First-principles data

amorphous Si3N4 with 4.3 NH2 and 4.3 NH per nm², reaction N-H* + MoO2Cl2 → N-MoO2Cl* + HCl at a full inhibitor layer of 1,2-ethanedithiol (bound by ethanedithiol + NH2* → C2H5S2* + NH3; 3.4 per nm²), 1.16 nm² cell, gas at 10 Pa | transition-state theory on HSE06-D3(BJ)//r²SCAN+rVV10 (remark: not checked against measurements; its edge-sharing tetrahedra may be unusually reactive; one patch of a glass that a learned potential made; the reference layer relaxed to a lower form; the slab has a lower form; with estimated vibrations) | log10 of the net rate per site in s⁻¹, ignoring competing reactions (250 °C): -6.2 | log10 of the net rate per site in s⁻¹, ignoring competing reactions (400 °C): -5.0 | log10 of the net rate per site in s⁻¹, ignoring competing reactions (550 °C): -4.2
Heusler SnCuRh2 | PBEsol | lattice constant a: 6.128 Å [measured: a = 6.146 Å (L21 Heusler, powder, 298 K)]
hydroxylated (101) face of α-cristobalite (SiO2) bearing 4.9 Q³ silanols per nm², etch step (*O)SnF3 + HF(g) + H2O(g) → *OH + H2O(g) + SnF4(g) (HF breaking the last Sn-O back bond, with H2O as the proton's relay; once the site has reacted with 2 HF; Sn in place of the reacting Si atom; the site also has a dative bond to *OH), simulation box with 1.63 nm² in-plane area | HSE06-D3(BJ)//r²SCAN+rVV10 | calculated gap of the thin slab with its surface states (before the step): 6.84 eV | highest occupied level of the slab (before the step, relative to vacuum): -9.62 eV | lowest unoccupied level of the slab (before the step, relative to vacuum): -2.78 eV
AlHI2 adsorbed on Al-terminated γ-TiAl(110) | rev-vdW-DF2 | shortest bond from adsorbate Al to surface Al: 2.60 Å | shortest bond from adsorbate Al to surface Ti: 2.68 Å | shortest bond from adsorbate H to surface Al: 1.76 Å | shortest bond from adsorbate I to surface Al: 2.90 Å | Al-H bond length within the adsorbate: 1.78 Å | longest Al-I bond length within the adsorbate: 2.71 Å
clean Ge(001)-2×1 at an in-plane strain of −1.5%, reaction SiH2Cl2(g) → SiHCl2* + H* (dissociative adsorption) at the two atoms of one dimer (bare Ge and bare Ge), slab model with a 2.48 nm² lateral cell | transition-state theory on RPBE//r²SCAN+rVV10 (remark: r2SCAN+rVV10 missed its lab check on barriers) | log10 of the rate of crossing the barrier in s⁻¹ (from the gas at 1 Torr, per free site, 300 °C): -6.2 | log10 of the rate of crossing the barrier in s⁻¹ (from the gas at 1 Torr, per free site, 400 °C): -5.1 | log10 of the rate of crossing the barrier in s⁻¹ (from the gas at 1 Torr, per free site, 500 °C): -4.3
amorphous multicomponent oxide with In, Ga and Zn cations in a mole ratio of 10:1:1, O atom (bonded to 2 In and 1 Ga; 2.28 Å from the defect) at interstitial H (charge +1; as a hydroxyl; nearest metals In at 2.5 Å, In at 2.7 Å, Ga at 2.7 Å, In at 2.8 Å and In at 2.9 Å) | r2SCAN (remark: such values missed their lab check; a learned potential made the glass; includes a lasting rearrangement of the glass) | quadrupole coupling C_Q of ¹⁷O: 4.95 MHz | field-gradient asymmetry η: 0.23
WSi2 (I4/mmm), C11b structure, in hydrostatic tension | r2SCAN (remark: past the first instability in r2SCAN) | shortest W-Si distance (among the unstrained crystal's neighbours, at the highest stress): 2.87 Å | longest W-Si distance (among the unstrained crystal's neighbours, at the highest stress): 3.03 Å | shortest Si-Si distance (among the unstrained crystal's neighbours, at the highest stress): 2.68 Å | longest Si-Si distance (among the unstrained crystal's neighbours, at the highest stress): 3.05 Å
gas-phase ion-pair dissociation e⁻ + GaF2Br → GaF2⁺ + Br⁻ + e⁻ | r²SCAN-D4//ωB97X-D3(BJ) (remark: not checked against measurements) | thermochemical threshold energy at 0 K: 9.60 eV
gas-phase dissociative ionization e⁻ + WO(NMe2) → W(NMe2) + O⁺ + 2 e⁻ | CCSD(T)//ωB97X-D3(BJ) (remark: not checked against measurements) | thermochemical threshold energy at 0 K: 20.78 eV
amorphous InGaZnO4 of low density (4.75 g/cm³), O atom (bonded to 1 In, 1 Ga and 1 Zn; 3.60 Å from the defect) at interstitial H (charge +1; as a hydroxyl; nearest metals Ga at 2.4 Å, Zn at 2.5 Å, Zn at 2.7 Å, Zn at 2.7 Å and Zn at 3.2 Å) | r2SCAN (remark: not checked against measurements; a learned potential made the glass; without the cell's charged background, about 0.2 eV higher per unit of positive charge; with the core hole its sign may differ) | initial-state O 1s binding-energy shift (relative to its element's mean in the defect-free film): -0.06 eV | initial-state O 1s binding-energy shift (relative to the same atom without the defect): 0.09 eV
HfSiO4 (hafnium orthosilicate) (#141), substitutional molybdenum impurity at the hafnium site (Mo_Hf), best-case growth conditions for incorporation, μ_Mo = -2.09 eV and μ_Hf = -7.4 eV with the elemental standard states as zero | r²SCAN with HSE06 band edges (remark: not checked against measurements) | formation energy with Fermi level in mid gap: 1.73 eV
WO3 (tungsten(VI) oxide) (#14), substitutional silicon impurity at the oxygen site (Si_O), 4e Wyckoff site, 2 W neighbours, mean distance 1.97 Å | r2SCAN (remark: this charge state isn't settled) | distance from the Si atom to its nearest neighbour, O (charge +4): 1.62 Å | displacement of the Si atom from the lattice site (charge +4): 1.53 Å
Mg_Si defect 3.0 Å beneath the Co/Si-terminated (100) surface of CoSi | RPBE on rescaled rev-vdW-DF2 geometries (remark: the same calculation in rev-vdW-DF2 missed its lab check on pure metals; the clean slab may be magnetic) | substitution energy (Mg taken from solid Mg, Si returned to solid Si): 1.39 eV
fivefold-coordinated site on ScF3(100), reaction Sc* + 3 F* + HNMe2(g) → Sc vacancy + ScF2(NMe2)(g) + HF(g) at a top Sc atom (originally bonded to 5 F), periodic surface cell, 1.62 nm² in area | rev-vdW-DF2//r²SCAN+rVV10 (remark: r2SCAN+rVV10 missed its lab check on which materials etch; the vacancy's form may be peculiar to r2SCAN+rVV10) | overall reaction energy per atom removed: 6.20 eV
the aqueous equilibrium [Zn(CH2N5)(H2O)5]⁺ ⇌ [Zn(CH2N5)(OH)(H2O)2] + 2 H2O + H⁺, ligand, in any protonation state: 5-aminotetrazolate | r²SCAN-D4/SMD//B3LYP-D4 with 12 explicit outer waters (remark: the same calculation in ωB97M-V/SMD missed its lab check; the method's mean absolute error on like measurements is 2.6 log units) | pKa at 25 °C: 6.2
monoclinic zirconium dioxide, vacancy–nitrogen defect pair (V_O–N_O), charge 0, spin 1/2, on the O site with 4 Zr at a mean 2.21 Å and the O site with 3 Zr at a mean 2.09 Å, about C1 symmetry, nucleus: Zr with 6 O at 2.04 to 2.27 Å, with the most spin | HSE06 (remark: hardly checked against measurements for such a metal; much of the isotropic part may be the PAW potential's error; the isotropic part is numerically unsure by about 3 MHz; the orbital term is left out, and may be large; the isotropic part lacks core polarization) | isotropic ⁹¹Zr hyperfine coupling a: -82.8 MHz